Simulation summary

crystal & system & theory & remark & result \\
\hline
reaction [Hf(C2H3O2)(OH)(H2O)4]²⁺ + C2H4O2 ⇌ [Hf(C2H3O2)2(H2O)4]²⁺ + H2O in aqueous solution & ligand, in any protonation state: acetate & ωB97M-V/SMD//B3LYP-D4 with 12 explicit outer waters & not checked against measurements, and ωB97M-V/SMD's mean absolute error on binding constants is 2.5 log units & base-10 logarithm of the equilibrium constant at 25 °C 4.4; ΔG°_rxn(25 °C) -25.0 kJ mol⁻¹ \\
aqueous ligand substitution [CrO2(OH)2] + C2H4O2 → [CrO3(C2H4O2)] + H2O & ligand, in any protonation state: acetate & DLPNO-CCSD(T)/CBS//B3LYP-D4 plus ωB97M-V/SMD solvation with no outer waters & not checked against measurements, and ωB97M-V/SMD's mean absolute error on binding constants is 9.3 log units; a large T1 diagnostic & base-10 logarithm of the equilibrium constant at 25 °C 0.1 \\
reaction [TiO(H2O)5]²⁺ + C6H5NO2 ⇌ [TiO(C6H5NO2)(H2O)4]²⁺ + H2O in aqueous solution & ligand, in any protonation state: picolinate & ωB97M-V/SMD//B3LYP-D4 with no outer waters & not checked against measurements, and ωB97M-V/SMD's mean absolute error on binding constants is 9.3 log units & base-10 logarithm of the equilibrium constant at 25 °C 3.9; ΔG°_rxn(25 °C) -22.3 kJ mol⁻¹ \\
[Ge(OH)6]²⁻ + C6H6O3 ⇌ [Ge(C6H5O3)(OH)5]²⁻ + H2O in water & ligand, in any protonation state: maltolate & PBE0-D3(BJ)/SMD//B3LYP-D4 with 12 explicit outer waters & not checked against measurements, and ωB97M-V/SMD's mean absolute error on binding constants is 2.5 log units & base-10 logarithm of the equilibrium constant at 25 °C 3.8 \\